Computed values

At the optB88-vdW+SOC level, Ti2Co (I4/mmm) shows a DOS within ~0.2 eV of EF of 0.870 states/eV per atom, a highest spin magnetic moment among all atomic sites of 0.245 μB and a largest absolute orbital contribution to an atom's magnetic moment of 0.008 μB.
At the GAM level, B6PBi3Sb2 (P3m1, no. 156) shows an elastic stiffness constant C44 of 73.07 GPa, a Poisson's ratio νH in the Hill approximation of 0.153, a longitudinal sound velocity vl (polycrystalline) of 5.171 km s⁻¹, a S-wave velocity of the polycrystalline material of 3.309 km s⁻¹ and a Debye temperature derived from elastic moduli of 410.1 K.
According to r2SCAN meta-GGA, Mo2Ni (I4/mcm) (-0.8% biaxial strain in the (001) plane) has a unit-cell parameter a of 5.875 Å, a c-axis lattice parameter of 4.818 Å, a ρ_calc of 10.01 g/cm^3, a mean nearest-neighbor separation of 2.476 Å, a minimum distance from Mo to its nearest neighbors of 2.510 Å and a distance from Mo to its farthest first-shell neighbor of 2.538 Å.
According to PBEsol+SOC, C8H28F10N4O2Ti2 (P21/c) (at 2.5 GPa) (remark: not the ground state; doubtful) has a magnetization M of 0.0 μB/atom.
At the r2SCAN meta-GGA level, Y2Pt3PdGa2 (P3m1, no. 156) shows a bulk modulus B of 134 GPa.
At the EAM (force field) level, Pd4Ag5 (C2/m, no. 12) (remark: without LO-TO splitting) shows a highest-frequency Γ mode without LO–TO splitting of 187 1/cm.
At the TASK level, Sn2TeSe6 (P-31m, no. 162) (lattice parameters set to Sn2TeS6 values) (remark: doubtful: the gap is so narrow that the bands may be crossed or inverted) shows a calculated lowest direct bandgap of 1.328 eV.
At the HSE06 hybrid DFT level, Ru4Co5 (I4/mmm, no. 139) shows a calculated bandgap energy of 0.0 eV.